Calculated properties

According to SevenNet-l3i5 (machine-learned potential), Ru₃Ir₄Co (space group Amm2, No. 38) (remark: without LO-TO splitting) has a maximum zone-center phonon frequency (no LO-TO splitting) of 222 1/cm.

At the DFT (PBEsol) level, AlSb (space group R-3m, No. 166) (pressurized to 4 GPa) shows a calculated E_gap of 0.0 eV. When AlSb (zincblende, F-43m) at ambient pressure is measured, the band gap is 1.63 eV.

According to r2SCAN meta-GGA, AgBGe₄N₄ (space group P-43m, No. 215) has a lowest q = 0 optical phonon frequency ν_opt (minus sign if imaginary) of -48.74 1/cm.

According to AM05, Ti₄PdCu (space group I422, No. 97) has a calculated E_gap of 0.0 eV.

At the DFT (PBEsol) level, Al8C2S7O (space group Cm) (+1.5% biaxial strain in the (010) plane, other dimensions held) shows an electron effective mass m* of 0.31 m_0.

At the DFT-LDA level, Mn₃AsCl₂Br (space group Pm, No. 6) ((010)-plane biaxial strain: -1.5%, cell clamped out of plane) shows an electronic DOS in a window of about ±0.2 eV centered on the Fermi energy of 0.739 states/eV per atom, a spin polarization near E_F of -88.61 % and a maximum atom-resolved spin moment of 4.452 μB.

According to r2SCAN meta-GGA, Ag₃Cl₅ (space group C2/m, No. 12) (+1% uniaxial deformation along [010]) has an atomic volume of 24 Å3/atom.

According to DFT (PBEsol), Ti₂TaAl₃ (space group Cmmm, No. 65) (-3.6% uniaxial deformation along [100]) has an atomic volume of 16 Å3/atom.

At the HSE06+D3 level, urea (CH4N2O) (space group P-421m) (at 4 GPa) shows an electron effective mass m* of 0.78 m_0.

At the r2SCAN meta-GGA level, Al₇P₄Sb₃ (space group R3, No. 146) ((11-20)-plane biaxial strain: -3%, cell clamped out of plane) shows an electron effective mass m* of 0.31 m_0.

According to r2SCAN meta-GGA, Na₂CaHfTe₄ (space group P2/m, No. 10) (under biaxial strain of -1% in the (010) plane) has an atomic volume of 30 Å3/atom.

According to DFT (PBEsol), PtCo3Al4 (space group P4/mmm) (+1.5% uniaxial strain along [110]) has a reflectance at 589 nm of 47.49 %, a real part of the complex refractive index at 589 nm of 2.606, a 589 nm extinction coefficient of 2.617, a real part of the complex refractive index at 193 nm of 2.148 and a 193 nm extinction coefficient of 2.344.

According to MACE-MPA-0 (machine-learned potential), AlSc₂InN₄ (space group P2/m, No. 10) has a bulk modulus B of 208 GPa.

At the EAM (force field) level, W₂MoCo₂Ni₇ (space group C2/m, No. 12) (under biaxial strain of -4.5% in the (010) plane) shows an atomic volume of 12 Å3/atom.

At the r2SCAN meta-GGA level, MgZnSc₄Se₈ (space group F-43m, No. 216) (under biaxial strain of +1% in the (001) plane) shows an energy relative to the unstrained structure of 1.115 meV per atom and a mean in-plane stress σ_∥ (positive = tensile) of 0.774 GPa.

At the revTPSS level, C40 TiSi2 (space group P6222) (+0.5% uniaxial strain along [1-100]) shows an electronic DOS in a window of about ±0.2 eV centered on the Fermi energy of 0.394 states/eV per atom.